[HSE06 ΔSCF on r2SCAN+rVV10 geometries] hydroxylated wurtzite ZnO(10-10), with 3.0 terminal OH, 3.0 bridging OH and 3.0 H2O per nm², surface Zn atom (bonded to 3 O, and to Cl of the adsorbate; 1.6 Å below the adsorbate-free surface's top heavy atom) beside reacted SiMe3Cl (split into C3H10OSi (with OH from the slab, with no bond to the surface) and Cl (on Zn)), coverage 0.75 per nm² (remark: its lab check passed, but had no case like this; its calibration, in a metal, may not carry over; other products may be lower): EB(Zn 2p3/2) (adsorbate-free surface E_vac = 0, calibrated to one experimental line) = 1026.45 eV
[r2SCAN ΔSCF on r2SCAN+rVV10 geometries] bare Pt(111), Zn atom (in C2H5Zn; bonded to C, and to 3 Pt of the surface) of the adsorbed product of the step ZnEt2 → ZnEt* + Et*, coverage 0.94 per nm² (remark: its lab check passed, but had no case like this; the program warned about the relaxation's electronic state; its calibration, in a metal, may not carry over; the product may have lower forms): Zn 2p3/2 BE (vs. EF, one-point calibration to experiment) = 1020.62 eV